{"compound": "Ni4Mn3Cu", "space_group": "Fmm2, no. 42", "method": "LDA", "remark": "doubtful: it includes the strain energy of another functional's geometry", "mixing energy relative to NiCu and NiMn in the Pmmn structure [meV per atom]": 264.5}